Cr5Ge3C (P6_3/mcm), uniaxial strain ∥ [0001]: -3.6% by DFT (PBEsol) => electronic DOS in a window of about ±0.4 eV centered on the Fermi energy 1.056 states/eV per atom, spin polarization near the Fermi level -1.41 %, max. atomic spin moment m_s 0.189 μB, elastic strain energy 12.02 meV atom⁻¹, uniaxial tensile stress (negative in compression) -7.804 GPa
ZrPd2Si3 (I4/mmm), on the lattice of ZrNi2Si3 by optPBE-vdW => electronic DOS in a window of about ±0.4 eV centered on the Fermi energy 0.316 states/eV per atom
Ta3Si5C8 (P3m1) by r2SCAN meta-GGA => electronic DOS in a window of about ±0.4 eV centered on the Fermi energy 0.253 states/eV per atom
AgSn2Se3 (C2/m), Immm order by SCAN+rVV10 => electronic DOS in a window of about ±0.4 eV centered on the Fermi energy 0.305 states/eV per atom
GaAs5 (Cc), under an applied pressure of 6 GPa by r²SCAN+D3(BJ) => electronic DOS in a window of about ±0.4 eV centered on the Fermi energy 0.279 states/eV per atom
La6PAs5 (C2/m) by BEEF-vdW => electronic DOS in a window of about ±0.4 eV centered on the Fermi energy 0.137 states/eV per atom
InAl2NAs2 (P3m1), lattice parameters set to InGa2NAs2 values by DFT (PBEsol) => electronic DOS in a window of about ±0.4 eV centered on the Fermi energy 0.145 states/eV per atom
Sn3Bi2Se3Te3 (C2/m), ε_biax = +3% in the (010) plane, all other strains zero by r2SCAN meta-GGA => electronic DOS in a window of about ±0.4 eV centered on the Fermi energy 0.293 states/eV per atom, elastic strain energy 17.98 meV atom⁻¹, mean in-plane stress σ_∥ (positive = tensile) 2.854 GPa